[SevenNet-0 (machine-learned potential)] HfY2GeO7 (#8), -0.8% axial strain in the [010] direction: volume per atom = 15.5 A^3/atom
[DFT (PBE)] Pd5Ni2Cu3B2 (palladium nickel copper boride) (#216): volume per atom = 12.3 A^3/atom
[PET-OMAD-S (machine-learned potential)] intermetallic AuInSn (#38), -2% axial strain in the [001] direction: volume per atom = 23.9 A^3/atom
[MACE-MPA-0 (machine-learned potential)] CsAuAgCl3 (Ama2), +1.2% biaxial strain in the (001) plane: volume per atom = 36.4 A^3/atom